DFT results

With r2SCAN with HSE06 band edges, we obtain for a Li-on-Mg substitution in Ga4MgO7 in C2/c, #15 (Δμ at the growth limit of lowest defect ΔHf) (remark: further charges may be stable) a formation energy with Fermi level in mid gap of 1.69 eV.
With r²SCAN, we obtain for zinc carbodiimide(100) surface in I-42d, #122 (Zn termination above CN2, from the bulk band edges) an ionization energy of 6.19 eV.
With r2SCAN with HSE06 band edges, we obtain for a Cl-on-O substitution in lead tetraborate in Pmn21, #31 (under growth conditions most conducive to the defect, on the 2a site at (0, 0.76, 0.39)) (remark: further charges may be stable) a formation energy with Fermi level at valence band top (charge +1) of 0.21 eV, a formation energy with Fermi level at valence band top (charge 0) of 5.38 eV and a formation energy with Fermi level at valence band top (charge -1) of 11.20 eV.
With r2SCAN+U, we obtain for ordered Sr1.5Ca0.5MnO4(110) surface in P4mm, #99 (a half-occupied layer of O termination above Sr3CaMn2O4, from the bulk band edges) an electron affinity of 4.64 eV.